When the band of the scissor of CH2 bonded to two C (mixed with the antisymmetric deformation of CH3 bonded to C; one mode per cell) at the reacting site before the step O-H* + O-Si(nPr)Cl2* → (O)2Si(nPr)Cl* + HCl (earlier: Si(nPr)Cl3 binds at O-H and loses Cl as HCl) on OH-terminated amorphous SiO$_{2}$ (4.1 OH nm⁻²) (in-plane cell area of 1.5 nm²) is calculated with DFT-PBEsol (remark: such values missed their lab check in r2SCAN+rVV10; one small patch, and a learned potential made the glass), the harmonic normal-mode frequency is 1411 cm⁻¹.